First-principles data

| Compound | Theory | Remark | log10(k/s⁻¹) for crossing the permeation barrier, per pore, from the gas at 1 bar and 25 °C | log10(k/s⁻¹) for crossing the permeation barrier, per pore, from the gas at 1 bar and 400 °C |
|---|---|---|---|---|
| one NH3 molecule on free-standing graphene with a six-atom hole (one ring) whose 6 rim atoms are replaced by O | transition-state theory on HSE06-D3(BJ) on r2SCAN+rVV10 geometries | not checked against measurements; rough, by a factor of ten or more; no tunnelling | -0.8 | 2.8 |
| one Ar atom on free-standing graphene with a six-atom hole (one ring) | transition-state theory on HSE06-D3(BJ) on r2SCAN+rVV10 geometries | not checked against measurements; rough, by a factor of ten or more; no tunnelling | -0.4 | 3.4 |